DFT results

transition-state theory on rev-vdW-DF2//r²SCAN+rVV10 predicts that the reaction O-[C3H9Si]* + MoCl5 → O-MoCl4* + [C3H9Si]Cl at a full inhibitor layer of (dimethylamino)trimethylsilane (bound by SiMe3(NMe2) + H* → SiC3H9* + C2H7N; 0.7 per nm²) on methylated amorphous SiO2 as a model for SiOCH, with 2.8 Si–CH3 nm⁻² and 1.4 OH nm⁻² (cell footprint 1.45 nm², gas pressure set to 10 Pa) (remark: not checked against measurements; one patch of a glass that a learned potential made; the slab may have a lower form; with estimated vibrations) has an Arrhenius activation energy of the reaction from the adsorbed state at 400 °C of 1.77 eV, a log10 of the first-order rate constant for reaction of the adsorbed species, in s⁻¹, at 400 °C of -1.5, a log10(k_rev/s⁻¹) at 400 °C of -1.3 and a log10 of the reaction probability per impingement at T = 400 °C of -15.6.